Calculated properties

Calculations on the aqueous cleavage of the Si-H bond of SiH(GeH3)2-H (a cluster model of SiGe) by HF2⁻ with NH4⁺ (3 further explicit waters, etchant at 1 mol/L, its parts already together, associative path) with ωB97M-V/SMD//B3LYP-D4 (remark: this method missed its lab check; the change with temperature is unreliable) yield a maximum Gibbs energy rise from the reactants or any minimum to a later transition state at 80 °C of 92.6 kJ/mol and a log10(k_Eyring/s⁻¹) per bond at 80 °C with 1 mol/L pre-associated etchant of -0.8. Calculations on the O_N defect in Si2N2O (#36) (net spin 0 μB at charge -1 and 1 μB at charge -2, in a metastable form at charge -1) with r2SCAN meta-GGA (remark: one charge is never the lowest (negative U)) yield a mass-weighted lattice relaxation ΔQ between the -1 and -2 charge states of 4.95 amu^½ Å and a max. atomic displacement, -1/-2 of 0.48 Å. With rev-vdW-DF2//r²SCAN+rVV10, we obtain for the reaction CH3* + H* → CH4(g) (recombinative desorption) at two top atoms that face each other across a trough (In-CH3 and P-H) on otherwise unpassivated InP(110) surface (1.47 nm² cell) (remark: r2SCAN+rVV10 missed its lab check on barriers) an activation energy of 1.02 eV and a reverse activation energy from the adsorbed products of 1.69 eV. With rev-vdW-DF2//r²SCAN+rVV10, we obtain for the reaction Pb(CO)* + 2 F* → Pb vacancy + PbF2(CO)(g) at a top Pb atom (originally bonded to 7 F) on (111)-oriented β-PbF2 surface (1.35 nm² cell) (remark: not checked against measurements; a state may be metastable; the vacancy's form may be peculiar to r2SCAN+rVV10) an energy to desorb the etch product of 1.54 eV. With CCSD(T)//ωB97X-D3(BJ), we obtain for the gas-phase dissociative ionization e⁻ + SbCl3(PMe3) → SbCl3 + PMe3⁺ + 2 e⁻ (remark: not checked against measurements) a thermochemical threshold E_th(0 K) of 8.36 eV. Calculations on the reaction N2H4* → 2 NH2* on Ru(10-15) precovered with 1.8 PhEt per nm² (1.69 nm² cell, PhEt: ethylbenzene) with optB88-vdW//rev-vdW-DF2 (remark: not checked against measurements) yield a reaction energy for separately adsorbed reactants and products of -2.65 eV. Calculations on Si-H bond scission in SiF3-H by HF2⁻ with NH4⁺ in water (3 further explicit waters, etchant at 1 mol/L, its parts already together, an alternative to the lowest path found, associative path) with ωB97M-V/C-PCM//B3LYP-D4 (remark: this method missed its lab check; rough, as a constrained structure stands in for a saddle) yield a maximum Gibbs energy rise from the reactants or any minimum to a later transition state at 25 °C of 34.1 kJ/mol. Calculations on the reaction Si3H8* → SiH3SiH2SiH2* + H* on Ni/Si-terminated NiSi(111) precovered with 1.9 (Cp) per nm² (1.54 nm² cell) with RPBE//rev-vdW-DF2 (remark: not checked against measurements) yield a reaction energy for separately adsorbed reactants and products of -1.27 eV. Calculations on the Be_i defect in Ta4N3 (#139) (vacancy-ordered rock-salt structure) with PBEsol on r²SCAN geometries (remark: not checked against measurements) yield an E_sol(Be) vs. bulk Be of 1.34 eV. With HSE06 hybrid DFT, we obtain for Be on Si's site next to P on Si's site in 4H-SiC (P63mc) (in its lowest form at each charge) (remark: not checked against measurements) a (0/−1) level relative to the valence band maximum of 0.78 eV, a pressure dependence of the (0/-1) level above E_V, d(E_T − E_V)/dP of -4 meV/GPa and a linear pressure coefficient of E_CBM − ε(0/-1) of 7 meV/GPa. Calculations on an O atom (bonded to 1 In and 2 Ga; 3.92 Å from the defect) at interstitial H (charge -1; as H on metal; nearest metals In at 1.9 Å, In at 1.9 Å, In at 2.8 Å, Ga at 3.0 Å and Ga at 3.1 Å) in a-InGaZnO (In:Ga:Zn = 2:3:1) with r2SCAN meta-GGA (remark: not checked against measurements; a learned potential made the glass; usually not the lowest form at this charge; includes a lasting rearrangement of the glass; without the cell's charged background, about 0.2 eV higher per unit of positive charge; with the core hole its sign may differ) yield an O 1s binding energy shift without final-state effects, relative to the O average in the defect-free film of -0.13 eV and an O 1s binding energy shift in the initial-state approximation, relative to the same atom without the defect of 0.20 eV. Calculations on an In atom (bonded to 6 O; 2.49 Å from the defect) at interstitial H (charge -1; as a hydroxyl; nearest metals Zn at 2.5 Å, In at 2.5 Å, Zn at 2.5 Å, In at 2.9 Å and Zn at 3.1 Å) in a-InZnO (In:Zn = 2:1) with HSE06 on r²SCAN geometries (remark: such values missed their lab check, which had only other elements; a learned potential made the glass; it may ionize in a larger cell; metals trap two of the electrons, and in HSE06 such forms are almost never as stable as charge +1) yield a C_Q(¹¹⁵In) of -119 MHz. Calculations on the etch step F(g) → F (on the site's neighbour Si), with the surface's Si-Si (the named bond) parted (the first reaction of F• near the Si-Si chain bond of (*Si)(*SiH)SiF2; once the site has reacted with 1 HF) on Si(110), with one H on each top Si atom (1.25 nm² cell) with HSE06-D3(BJ)//r²SCAN+rVV10 (remark: its k-points omit Γ, so the gap may be too wide) yield a calculated band gap of the thin slab before the reaction step, including surface states of 2.49 eV, a HOMO level of the slab before the etch step (E_vac = 0) of -5.75 eV, a lowest unoccupied level of the slab relative to the vacuum level before reaction of -3.26 eV and a calculated E_gap (thin slab, incl. surface states, products adsorbed) of 1.29 eV. With DD-RSH-CAM + a hydrogenic model with r²SCAN's band mass, we obtain for Ag on Sb's site in rhombohedral Sb2Te3 (R-3m) (remark: an unsure finite-size correction; spin-orbit coupling matters here, and is left out; less sure for a partly filled d or f shell; this method missed its lab check) a (0/−1) level relative to the valence band maximum of 0.00 eV, a (0/−1) level's depth below the conduction band minimum of 0.28 eV, a (−1/−2) level relative to the valence band maximum of 0.00 eV and a (−1/−2) level's depth below the conduction band minimum of 0.28 eV. Calculations on the Ta_B defect in cubic BP (neutral, 2 unpaired electrons) with HSE06 (partly with r²SCAN force constants) + T-matrix (remark: not checked against measurements; leaves out scattering by the defect's spin or reorientation; from a small supercell, whose images affect the defect strongly) yield a minimum resonant phonon-scattering frequency, sharp or broad, from the phase shifts δ(ω) of 2.4 THz. Calculations on a freestanding 0.8-nm-diameter nanowire oriented along the [110] direction of AlOs (#221) (16 atoms per repeat, as Al8Os8, 300 K, current along the wire) with r2SCAN meta-GGA (remark: not checked against measurements; partly reconstructed from the ideal cut; magnetic here, unlike the bulk, perhaps spuriously; functionals differ widely on its moments; its moments gain little, and may vanish with more k-points) yield a ballistic Landauer conductance at μ − E_F = -0.2 eV of 4.10 G₀, a ballistic Landauer conductance at μ − E_F = -0.1 eV of 3.50 G₀, a ballistic Landauer conductance at μ − E_F = +0.1 eV of 4.87 G₀ and a ballistic Landauer conductance at μ − E_F = +0.2 eV of 4.24 G₀. Calculations on Zr-doped Σ9 (114)[1-10] symmetric tilt grain boundary of fcc Cu (substituting on the most open Cu site, one solute atom per 1.08 nm²) with r2SCAN meta-GGA (remark: this method missed its lab check) yield a ΔE_seg (bulk Cu substitutional reference, negative = exothermic segregation) of -0.95 eV. With r2SCAN meta-GGA, we obtain for an O atom (bonded to 4 In; 3.60 Å from the defect) at an O vacancy (charge +2; the missing O was bonded to 2 In and 1 Zn; nearest metals Zn at 2.3 Å, In at 2.5 Å, In at 2.9 Å, Zn at 3.2 Å and In at 3.2 Å) in a-InZnO (In:Zn = 5:1) (remark: not checked against measurements; a learned potential made the glass; without the cell's charged background, about 0.2 eV higher per unit of positive charge; with the core hole its sign may differ) an O 1s binding energy shift without final-state effects, relative to the O average in the defect-free film of 0.23 eV and an O 1s binding energy shift in the initial-state approximation, relative to the same atom without the defect of -0.07 eV. Calculations on a Zn atom (bonded to 5 O; to 4 O without the defect; 3.48 Å from the defect) at an O vacancy (charge 0; the missing O was bonded to 2 Ga and 1 Zn; nearest metals Zn at 1.5 Å, Ga at 1.6 Å, Ga at 2.5 Å, Zn at 3.0 Å and Ga at 3.3 Å) in a-GaZnO (Ga:Zn = 1:1) with HSE06 on r²SCAN geometries (remark: such values missed their lab check; a learned potential made the glass) yield a ⁶⁷Zn quadrupolar coupling constant C_Q of -27.3 MHz. With r2SCAN meta-GGA, we obtain for vanadium replacing aluminum in YAG (Al5Y3O12) (#230) (on the 16a site with 6 O neighbours at a mean 1.92 Å) a local magnetic moment on the V atom in charge state -1, within its PAW sphere of 2.58 Bohr magnetons. With DFT (PBEsol), we obtain for the band of the Zr-Cl stretch of Cl bonded to Zr (one mode per cell) at the reacting site after the step O-ZrCl3* + H2O → O-ZrCl2(OH)* + HCl (earlier: ZrCl4 binds at O-H and loses Cl as HCl) on amorphous InGaZnO4 with 6.9 OH/nm² (1.2 nm² cell) (remark: not checked against measurements; one small patch, and a learned potential made the glass; other bonds also changed, which the equation doesn't show; the product may have lower forms; rough, from few k-points) an in-plane infrared intensity I_x + I_y per cell of 60 km/mol. Calculations on Cl-substituted cubic SrTiO3 (Pm-3m) ([Cl] = 2.1×10²¹ cm⁻³, 4.17% of O sites) (periodic array of neutral dopants, at the undoped r2SCAN lattice, no spin-orbit coupling) with r2SCAN meta-GGA (remark: the same calculation in HSE06 missed its lab check; forms that distort the whole host were lower) yield an electron effective mass from the plasma frequency of 0.773 m_0 and a plasma energy E_p without background dielectric screening of 1.93 eV. Calculations on a perovskite BaZrO3 supercell of 8 formula units with 1 Zr replaced by Zn and another 2 by Ta (lowest arrangement found, stress-free, space group P4/m, pseudocubic axes a ≤ b ≤ c, single domain at 0 K and fixed strain) with DFT-LDA (remark: the same calculation in r2SCAN+rVV10 missed its lab check) yield an average static permittivity ⟨ε_s⟩ of 54.3, a static dielectric constant along a of 47.5, a static permittivity ε_b of 57.7 and a static permittivity ε_c of 57.7. With HSE06 ΔSCF on r²SCAN geometries, we obtain for a Si_Ge-Al_Ge pair in alpha-quartz GeO2 (charge -1, atom: O with 1 Si at 1.59 Å and 1 Al at 1.74 Å, 1.6 Å from the defect) (remark: such values missed their lab check) an O 1s core-level shift relative to the perfect crystal of -1.69 eV.